DFT results

Within DFT (PBEsol), Sr2C3 [I-43d] is found to have a bulk modulus of 61 GPa.
Within r2SCAN meta-GGA, Cu5Te4 [Pmm2] is found to have a density of 6.71 g/cm³, an energy above competing phases of 8 meV/atom, a cohesive energy of 3.25 eV/atom and a states at Fermi level of 0.37 per eV per atom.
Within r2SCAN meta-GGA, TiNbAlB6 [P-6m2] is found to have an energy of formation of -0.63 eV/atom.
U8VMo2Tc [Imm2] was studied in r2SCAN+rVV10, where its shear modulus equals 96 GPa and its Young's modulus equals 248 GPa.
Within r2SCAN meta-GGA, a (10-12)-oriented surface of BaZrSb2O6 [P-3m1] is found to have a surface energy of 0.35 J/m2.
ScAlF6 [R-3] was studied in r2SCAN meta-GGA, where its shear modulus equals 39 GPa and its Young's modulus equals 73 GPa.
LiGaGe2P4 [I-42m] was studied in HSE06 hybrid DFT, where its calculated band gap equals 1.15 eV.
LiCu3Ti2O6 [P63/mcm] was studied in r2SCAN+U (remark: without LO-TO splitting), where its top optical phonon equals 772 cm-1.
PtBe4Al [R-3m] was studied in r2SCAN meta-GGA, where its density equals 7.20 g/cm³, its energy above competing phases equals 61 meV/atom, its cohesive energy equals 4.50 eV/atom and its states at Fermi level equals 0.16 per eV per atom.
Within r2SCAN+rVV10, PoTe [P3221] is found to have a bulk modulus of 31 GPa.
A (010)-oriented surface of Na2Sn2S3 [Cm] was studied in r2SCAN+rVV10, where its surface energy equals 0.61 J/m2.
Within vdW-DF3-opt2, K2PdTeSe [Imm2] is found to have a net moment of 0.00 μB/atom.
A (01-18)-oriented surface of PbBiTe4 [R-3m] was studied in r2SCAN meta-GGA, where its surface energy equals 0.30 J/m2.
A (211)-oriented surface of ZrCuZn2 [Fm-3m] was studied in r2SCAN meta-GGA (remark: perhaps lowered by a distortion), where its surface energy equals 1.50 J/m2.
Li2Pt2As [Immm] was studied in DFT (PBEsol), where its volume equals 16.3 Å³/atom.
Within r2SCAN meta-GGA, Hf3O3N2 [Cmcm] is found to have a shear modulus of 83 GPa and a Young's modulus of 218 GPa.
Within DFT (PBEsol), Ca5Tm10H4O10F16 [P-3m1] is found to have an energy of formation of -3.52 eV/atom.
ZnAl2 [P4/nmm] was studied in r2SCAN+rVV10, where its width of the hyperbolic range of photon energy equals 0.00 eV, its chroma C* equals 3, its lightness L* equals 94, its redness a* equals -2, its yellowness b* equals -2 and its least plasma energy over polarisations equals 10.13 eV.
Within r2SCAN meta-GGA, a (31-1)-oriented surface of Mg2RhSi2 [C2/m] is found to have a surface energy of 1.21 J/m2.
LiZrIrSn [F-43m] was studied in r2SCAN with spin-orbit coupling, where its spin splitting at the valence edge in r2SCAN equals 6 meV, its linear coefficient of the valence edge's spin splitting in r2SCAN equals 0.12 eV Å, its share of Rashba's pattern in the valence edge's spins in r2SCAN equals 0.00 %, its spin splitting at the conduction edge in r2SCAN equals 0.000 meV and its linear coefficient of the conduction edge's spin splitting in r2SCAN equals 0.05 eV Å.
Within r2SCAN+rVV10, ordered Ge0.25Si0.75S2 [P-4] is found to have a density of 2.59 g/cm³, an energy above competing phases of 4 meV/atom and a cohesive energy of 4.25 eV/atom.
Within HSE06+D3, BaCdZnAs2 [P4/nmm] is found to have a volume of 23.3 Å³/atom.
SrCN2 [Pnnm] was studied in r2SCANh, where its net moment equals 0.00 μB/atom.
cupric chloride (CuCl2) [Pnma] was studied in r2SCAN+rVV10, where its net moment equals 0.00 μB/atom.